DFT results

VASP (HSE06 single points, Freysoldt) gives vacancy on a fourfold site with Sc and Y neighbors in polar-phase HfO2 for Δμ(O) = −2 eV (remark: Fermi level 2 eV below the conduction edge) an E_form of 2.26 eV.